First-principles data

TASK run on V_Si near the interface of HfO2-capped SiO2 on Si0.75Ge0.25(001) strained to Si, d = 3.1 Å into Si0.75Ge0.25, measured from interface 1 (SiO2 on the upper (001) face of Si0.75Ge0.25) (remark: one site in one model; a metastable level in HSE06; a nearby site is lower; a lower state of another sort isn't counted; the same calculation in HSE06 missed its lab check) finished: transition level above valence band of Si0.75Ge0.25 (0/-1) = 0.31 eV